{"compound": "Ir4La2Si3V", "space_group": "P-4m2", "system": "193Ir Mössbauer effect", "method": "DFT-r2SCAN", "site-averaged isomer shift δ_IS (rel. to Ir metal) [mm/s]": 0.80}